Simulation summary

Formula  Space group  Case  Functional  Remark  Isotropic ¹⁹⁷Au hyperfine coupling a [MHz]  Axial ¹⁹⁷Au hyperfine coupling b (A∥ = a + 2b) [MHz]
diamond cubic silicon  Fd-3m, No. 227  interstitial fluorine atom adjacent to substitutional gold, charge 0, spin 1, about Cs symmetry, nucleus: Au with 5 Si at 2.41 to 2.96 Å and 1 F at 2.50 Å, part of the defect, 2.41 Å from the atom with the most spin  DD-PBE0 on HSE06 geometries  transition-metal guests' couplings missed their lab check; the ground state is unsure; the orbital term is left out, and may be large  -52.2  -7.49